First-principles data

1. transition state for the gas-phase abstraction reaction SnCl₄ + CH₃ → SnCl₃ + CH₃Cl, doublet path: ωB97X-D3(BJ) Sn···Cl separation in the bond undergoing cleavage 2.44 Å, breaking-bond Sn-Cl MBO 0.77, length of the developing carbon–chlorine bond 2.16 Å, Mayer bond order of the forming C-Cl bond 0.43
2. amorphous InGaZnO₄ cooled from the melt at 3 K/ps, H atom (neighbours In at 1.85 Å (which has 4 O); nearest O at 2.52 and 2.60 Å) at an O vacancy holding one H (charge +1; as H on metal; the missing O was bonded to 3 Ga; nearest metals Ga at 1.6 Å, Ga at 2.1 Å, Ga at 2.7 Å, Ga at 2.8 Å and In at 3.3 Å): LAK on r2SCAN geometries (remark: such values missed their lab check, which had only other elements; a learned potential made the glass; includes a lasting rearrangement of the glass) ²H QCC (C_Q) 0.038 MHz, electric field gradient asymmetry parameter 0.32
3. amorphous AlOF, ligand transfer F* + TiCl4 → Cl* + TiFCl3, which hands Cl to a top Al atom (originally bonded to 4 F and 2 O), 1.39 nm² cell: r2SCAN+rVV10 (remark: one site of one small amorphous model; the product has a lower form; the starting site has a lower form) bond distance of the new Cl–Al bond in the final state 2.45 Å
4. Ge–O bond cleavage in GeCl₂(OH)-OGeH₃ (a cluster model of GeO₂) by OH⁻ in aqueous solution, 3 further explicit waters, etchant at 1 mol/L, associative path: r2SCAN-D4/SMD//B3LYP-D4 (remark: this method missed its lab check) relative Gibbs energy of intermediate 3 (adduct, 25 °C, separated reactants = 0) -35.1 kJ mol⁻¹, G_rel of the 4th TS (Ge–O bond-breaking step, 25 °C, separated reactants as reference) -28.1 kJ mol⁻¹, Gibbs free energy change from the separated reactants to the product complex at 25 °C -64.2 kJ mol⁻¹
5. BiF₅²⁻ (aq), square pyramidal, singlet: B3LYP-D4/C-PCM with 12 explicit outer waters average Bi–F bond length 2.242 Å, count of donated hydrogen bonds to outer-sphere water 0.00, number of hydrogen bonds accepted from outer-sphere water molecules 9
6. the aqueous cleavage of the Si-O bond of Si(CH3)-O at a corner of the cage Si4O6, whose other corners bear H (a cluster model of a low-k organosilicate) by H3PO4, 3 further explicit waters, etchant at 1 mol/L, associative path: r2SCAN-D4/SMD//B3LYP-D4 (remark: this method missed its lab check; in ωB97M-V/SMD it lies below a neighboring minimum, so is no barrier from that side) free energy of TS1 (Si–O formation with H transfer) relative to the isolated reactants at 25 °C 54.1 kJ mol⁻¹
7. magnesia (MgO) in Fm3̄m, point defect Cd_Mg, in its lowest form at each charge: DFT-HSE06 (remark: not checked against measurements) triply degenerate eigenvalue of the elastic dipole tensor (q = 0, > 0 for dilatation of the crystal) 9.3 eV
8. V_O defect in amorphous Ga₂O₃, 180-atom sample no. 3: HSE06 + transition-state theory with r2SCAN prefactors (remark: a learned potential made the glass; not checked against measurements) log10 of the effective defect diffusivity in cm²/s at 100 °C, Fermi level at the conduction band minimum, including trapping at charge 0 -31.3, log10 of the effective defect diffusivity in cm²/s at 200 °C, Fermi level at the conduction band minimum, including trapping at charge 0 -25.1, log10 of the effective defect diffusivity in cm²/s at 300 °C, Fermi level at the conduction band minimum, including trapping at charge 0 -21.0, log10 of the effective defect diffusivity in cm²/s at 400 °C, Fermi level at the conduction band minimum, including trapping at charge 0 -18.1
9. free-standing wurtzite (P6_3mc) ZnO(0001) slab with 7 cation layers, bare: r2SCAN+rVV10 (remark: not checked against measurements) mean cation–anion bond length in cation layer 1 (numbered from the positively polarized face) 1.904 Å, mean cation–anion bond length in cation layer 2 (numbered from the positively polarized face) 1.950 Å, mean cation–anion bond length in cation layer 3 (numbered from the positively polarized face) 1.949 Å, mean cation–anion bond length in cation layer 4 (numbered from the positively polarized face) 1.949 Å, mean cation–anion bond length in cation layer 5 (numbered from the positively polarized face) 1.949 Å, mean cation–anion bond length in cation layer 6 (numbered from the positively polarized face) 1.943 Å
10. gas-phase dissociative electron attachment e⁻ + TaCl4(SMe) → TaCl4 + SMe⁻: B2GP-PLYP-D3(BJ)//ωB97X-D3(BJ) (remark: not checked against measurements) thermochemical threshold E_th(0 K) 1.21 eV
11. Ir(111), with a quarter layer of O in fcc hollows (2×2), etch step *Ir + *OH + HF(g) → *Ir-F + H2O(g) (HF turning OH into H2O; once the site has reacted with 1 HF), 1.02 nm² cell: r2SCAN+rVV10 bond distance of the new Ir–F bond in the final state 1.94 Å
12. the aqueous cleavage of the Si-N bond of Si(NHSiH3)F2-NHSiH3 (a cluster model of silicon nitride) by water, 3 further explicit waters, in pure water, associative path: LC-ωPBE-D3(BJ)/SMD//B3LYP-D4 (remark: this method missed its lab check; in ωB97M-V/SMD it lies below a neighboring minimum, so is no barrier from that side) Gibbs free energy of the second transition state (H transfer) relative to the separated reactants at 25 °C 28.7 kJ mol⁻¹, Gibbs free energy of TS3 (H transfer) relative to the separated reactants at 25 °C 28.6 kJ mol⁻¹
13. a Si dangling bond (backed by one Ge, one O and one Si) near the interface of HfO2/SiO2 on Si0.75Ge0.25(001) strained to Si, 0.6 Å into the Si0.75Ge0.25 from interface 1, the upper (001) face of Si0.75Ge0.25 against SiO2, total charge 0, reaction: Si-H + NH3 → Si-NH2 + H2: r2SCAN+rVV10 (remark: one path at one site in one model; an end point may not be fully relaxed; the products have a lower arrangement; not checked against measurements) reverse energy barrier 0.94 eV, reaction energy 2.72 eV
14. gaseous InHI, name: hydridoiodoindium: ωB97X-D3(BJ) net atomic charge of indium in the Hirshfeld scheme 0.34 e, net atomic charge of hydrogen in the Hirshfeld scheme -0.12 e, net atomic charge of iodine in the Hirshfeld scheme -0.22 e, Hirshfeld spin population ρ_spin(In) 0.67, Hirshfeld spin population ρ_spin(H) 0.18, Hirshfeld spin population ρ_spin(I) 0.15
15. an O vacancy in amorphous In-Ga-Zn oxide (In:Ga:Zn = 4:2:3), mean over samples: HISS (remark: a learned potential made the glass; not checked against measurements) percolation barrier for migration, referenced to the deepest site, charge +2 1.63 eV
16. loss of the cyclo-CCHCHCHCHCH ligand from Mo(cyclo-CCHCHCHCHCH)(C₆H₆)* to the Mo(111) surface, leaving Mo(C₆H₆)*: optB88-vdW//rev-vdW-DF2 (remark: the same calculation in rev-vdW-DF2 missed its lab check) forward barrier E_a,fwd, referenced to the adsorbed reactant 0.35 eV
17. LaF₃(0001) slab, reaction La(C2H5)* + 2 F* → La vacancy + LaF2(C2H5)(g) at a top La atom (originally bonded to 9 F), 1.33 nm² cell: HSE06-D3(BJ)//r2SCAN+rVV10 (remark: not checked against measurements) E_des of the etch product 5.71 eV
18. rock-salt MgO, (001) film clamped to the lattice of VN, space group I4/mmm: DD-PBE0 on r2SCAN+rVV10 geometries (remark: not checked against measurements) calculated bandgap energy 8.4 eV
19. Ge in place of one Si atom 3.1 Å below the Ni-terminated δ-Ni2Si(100) surface, axes b < a < c: rev-vdW-DF2 (remark: this method missed its lab check on pure metals) E_segr from a like site at 3.5 Å depth to this site (negative if exothermic) 0.01 eV
20. pair of neutral Rh and Au atoms in vacuum, lowest electronic state found, the interaction energy over the bare nuclei's repulsion: scalar-relativistic r2SCAN (remark: not checked against measurements) Coulomb screening factor for atoms 1.5 Å apart 0.000800, Coulomb screening factor for atoms 1.6 Å apart 0.000519, Coulomb screening factor for atoms 1.8 Å apart 0.000177, Coulomb screening factor for atoms 2 Å apart 4.59e-06, Coulomb screening factor for atoms 2.2 Å apart -8.06e-05, Coulomb screening factor for atoms 2.4 Å apart -0.000116
21. solid Zr2(acac)2(OiPr)6, molecular crystal, space group P-1, 1 formula unit per primitive cell: rev-vdW-DF2 (remark: the volume may be wrong, to judge by measurements) mass density 1.368 g/cm3, lowest zone-center optical phonon frequency 8 1/cm
22. the gas-phase dissociative electron attachment e⁻ + NMe2Pr → (CH3)2NCHCH2CH3⁻ + H, parent molecule: N,N-dimethylpropylamine: ωB97M-V//ωB97X-D3(BJ) (remark: not checked against measurements) thermochemical threshold E_th(0 K) 4.13 eV
23. water attack on Si(GeH₃)(SiH₃)(OH)–H (molecular model of SiGe) with Si–H bond scission in the aqueous phase, 3 further explicit waters, in pure water, direct path with no adduct: PBE0-D3(BJ)/SMD//B3LYP-D4 (remark: this method missed its lab check; the change with temperature is unreliable) per-bond log10 TST rate (rate in s⁻¹) in water alone at T = 80 °C -2.9, per-bond log10 TST rate (rate in s⁻¹) in water alone at T = 160 °C -1.5
24. gas-phase reaction V(tBu)Cl3 → VCl3 + tBu: PBE0-D3(BJ) BDE_298 149.0 kJ mol⁻¹, entropy of reaction at 298 K and 1 bar 193 J/(mol K)